DFT results

r2SCAN+D3 predicts that KBa2NH2 (space group P-3m1) has a volumetric mass density of 3.95 g cm⁻³ and an energy relative to competing phases of 24 meV per atom.
Measurements on AlMoB (Cmcm) find a density of 6.373 g/cm³. r2SCAN meta-GGA gives AlMoB MAB phase a volumetric mass density of 6.41 g cm⁻³, an energy relative to competing phases of -44 meV per atom, a cohesive energy per atom of 5.62 eV atom⁻¹ and a Fermi-level density of states of 0.22 per eV per atom.